Simulation summary

compound, case, theory, remark, quadrupole coupling C_Q of ¹¹⁵In [MHz], field-gradient asymmetry η
InGaZnO4 (amorphous), "In atom (bonded to 6 O; 3.53 Å from the defect) at an O vacancy (charge 0; the missing O was bonded to 1 In, 1 Ga and 1 Zn; nearest metals In at 1.8 Å, Zn at 1.9 Å, Ga at 2.3 Å, In at 2.9 Å and In at 3.5 Å)", r2SCAN meta-GGA, "such values missed their lab check, which had only other elements; a learned potential made the glass", 114, 0.15